DFT results

Crystal & Space group & Method & Orbital moment of the most magnetic atom in r2SCAN [μB] \\
\hline
MnFe$_2$CoPt$_4$ & P4/mmm & r2SCAN with spin-orbit coupling in second variation & 0.031 \\
Mn$_2$BiSb & P-6m2 & r2SCAN with spin-orbit coupling in second variation & 0.042 \\
Fe$_5$OsAl$_2$ & Immm & r2SCAN with spin-orbit coupling in second variation & 0.109 \\
Mn$_2$GaBi & P4/nmm & r2SCAN with spin-orbit coupling in second variation & 0.022 \\
FeNi & Pmma & r2SCAN with spin-orbit coupling in second variation & 0.051 \\
FeB & Cmcm & r2SCAN with spin-orbit coupling in second variation & 0.023 \\
TaFe$_3$ & P4/mmm & r2SCAN with spin-orbit coupling in second variation & 0.063 \\
FeGa & P4/mmm & r2SCAN with spin-orbit coupling in second variation & 0.057 \\